DFT results

bare, unpassivated (001) surface of the monoclinic polymorph of HfO2, surface Hf atom (bonded to 5 O, and to 2 O of the adsorbate; 0.9 Å below the adsorbate-free surface's top heavy atom; one of 2 alike) beside reacted O3 (split into O2 (on Hf) and O (on Hf and O)), surface concentration Γ = 0.95 nm⁻²
functional: r2SCAN ΔSCF on r2SCAN+rVV10 geometries
remark: its lab check passed, but had no case like this; the surface is metastable, as it has a lower form; other products may be lower; less sure for a transition metal in a compound
hafnium 4f7/2 core-electron binding energy shift (ΔCEBE) from the same level in the substrate: 0.06 eV
initial-state component of the Hf 4f7/2 binding energy shift with respect to the substrate line: -0.06 eV
core-hole screening contribution to the Hf 4f7/2 BE shift relative to the substrate signal: 0.12 eV